Calculated properties

Crystal & Symmetry & Method & Result \\
\hline
NbN gate on 1.8-nm-thick HfO$_{2}$ and 1-nm-thick SiO$_{2}$ with 1 lanthanum atom(s) in the capping plane, 3 nitrogen atom(s) in the oxygen plane and 2 vacant site(s) in the second plane & - & r2SCAN & gate threshold voltage 0.00649 V; log₁₀ J$_{g}$ -4.37 A/cm²; effective work function 4.23 eV \\
LiMnO$_{4}$ (lithium permanganate) & Cmcm & r2SCAN+rVV10 & E$_{f}$ -1.5 eV per atom \\
WS2: monolayer WS2 with 3 S removed, structure bf3dd2 & - & r2SCAN & energy change from the start -0.56 eV \\
LiBe4AlN4 & P-3m1 & HSE06 & computed smallest direct gap 5.37 eV \\